PET-OMat-S (machine-learned potential) run on Sr2GaMnO5F in Pmmm, No. 47 (remark: not the ground state) finished: volume = 12.1 Å³ per atom